Ga5AlP5As in Cm, monoclinic, (001) plane strained biaxially by +1%, remaining dimensions unchanged
functional: HSE06@PBE
calculated lowest direct bandgap: 1.656 eV

ordered Ba0.5Sr0.5ZrO3 in Amm2, orthorhombic
functional: PBEsol
calculated lowest direct bandgap: 3.470 eV

ordered PbHf0.5Ti0.5O3 in Amm2, orthorhombic
functional: r2SCAN
calculated lowest direct bandgap: 3.124 eV

ordered CsI0.5Br0.5 in Fm-3m, cubic
functional: PBEsol
calculated lowest direct bandgap: 4.127 eV